First-principles data

When Pb2ZrNbO6 in P4/mmm (external pressure of 10 GPa) is calculated with PBEsol, the volumetric strain is -4.847 %.